Simulation summary

According to r2SCAN+rVV10, the band of the Si-O stretch of OH bonded to Al and Si (one mode per cell) at the reacting site before the step Al-O-H* + Hf(NMe2)4 → Al-O-Hf(NMe2)3* + HNMe2 (earlier: AlMe3 monomer binds at O-H and loses Me as CH4, then H2O replaces the grafted group's Me with OH, releasing CH4 (twice)) on (101) surface of α-cristobalite SiO2 with 4.9 Q³ silanols/nm² (simulation cell of 1.6 nm²) (remark: less sure, as it couples to atoms that were held) has a share of the named motion in the band of 79 %.